When PtSnSe [Pca21, No. 29] is calculated with r²SCAN+rVV10, the heat of formation is -0.65 eV per atom.
When TiO2 (100) [Imma, No. 74] (on: cation) is calculated with r²SCAN+U, the cation-site H2O adsorption energy is -0.59 eV, the cation-site NH3 adsorption energy is -0.74 eV and the adsorption energy difference (H2O minus NH3) at a metal or metalloid cation site is 0.15 eV.